First-principles data

[r2SCAN + SOC] post-aragonite BaCO3, mobile holes (h⁺): maximum power factor per unit relaxation time (PF/τ) at room temperature = 13 ×10¹⁰ W/(m K² s), maximum power factor per unit relaxation time (PF/τ) at 600 K = 30 ×10¹⁰ W/(m K² s), maximum power factor per unit relaxation time (PF/τ) at 900 K = 39 ×10¹⁰ W/(m K² s)
[r2SCAN + SOC] HfSnSi2O7 (C2), mobile holes (h⁺): maximum power factor per unit relaxation time (PF/τ) at room temperature = 13 ×10¹⁰ W/(m K² s), maximum power factor per unit relaxation time (PF/τ) at 600 K = 26 ×10¹⁰ W/(m K² s), maximum power factor per unit relaxation time (PF/τ) at 900 K = 29 ×10¹⁰ W/(m K² s)
[r2SCAN + SOC] tetragonal SrBi2Ta2O9, conduction-band electrons: maximum power factor per unit relaxation time (PF/τ) at room temperature = 6.5 ×10¹⁰ W/(m K² s), maximum power factor per unit relaxation time (PF/τ) at 600 K = 16 ×10¹⁰ W/(m K² s), maximum power factor per unit relaxation time (PF/τ) at 900 K = 25 ×10¹⁰ W/(m K² s)
[r2SCAN + SOC] Nb2S9 (P-1), mobile holes (h⁺) (remark: The undoped crystal's own electrons and holes change the coefficient by 10 μV/K or more up to 10¹⁸ per cm³ at 900 K, and the second set's often at heavier doping and lower temperature too. Those values hang on the gap, and on giving electrons and holes the same relaxation time. r2SCAN usually makes a gap too narrow. HSE06 gives these bands a gap of 2.04 eV): maximum power factor per unit relaxation time (PF/τ) at room temperature = 4.5 ×10¹⁰ W/(m K² s), maximum power factor per unit relaxation time (PF/τ) at 600 K = 4.3 ×10¹⁰ W/(m K² s), maximum power factor per unit relaxation time (PF/τ) at 900 K = 4.3 ×10¹⁰ W/(m K² s)
[HSE06 + SOC] antifluorite Mg2Sn (Fm-3m), holes: peak τ-scaled power factor σS²/τ at room temperature under the constraint abs(S) ≥ 100 μV K⁻¹ = 5.6 ×10¹⁰ W/(m K² s), peak τ-scaled power factor σS²/τ at 600 K under the constraint abs(S) ≥ 100 μV K⁻¹ = 23 ×10¹⁰ W/(m K² s), peak τ-scaled power factor σS²/τ at 900 K under the constraint abs(S) ≥ 100 μV K⁻¹ = 49 ×10¹⁰ W/(m K² s)
[HSE06 + SOC] Ca5Si2N6 (C2/m), electrons: maximum power factor per unit relaxation time (PF/τ) at room temperature = 9.9 ×10¹⁰ W/(m K² s), maximum power factor per unit relaxation time (PF/τ) at 600 K = 24 ×10¹⁰ W/(m K² s), maximum power factor per unit relaxation time (PF/τ) at 900 K = 38 ×10¹⁰ W/(m K² s)
[HSE06 + SOC] Hf2ZrNiPd3As4 (Pm), mobile holes (h⁺): maximum power factor per unit relaxation time (PF/τ) at room temperature = 1.7 ×10¹⁰ W/(m K² s), maximum power factor per unit relaxation time (PF/τ) at 600 K = 3.1 ×10¹⁰ W/(m K² s), maximum power factor per unit relaxation time (PF/τ) at 900 K = 3.6 ×10¹⁰ W/(m K² s)
[r2SCAN + SOC] YMoN3 (P21/m), electrons: maximum power factor per unit relaxation time (PF/τ) at room temperature = 4.1 ×10¹⁰ W/(m K² s), maximum power factor per unit relaxation time (PF/τ) at 600 K = 10 ×10¹⁰ W/(m K² s), maximum power factor per unit relaxation time (PF/τ) at 900 K = 17 ×10¹⁰ W/(m K² s)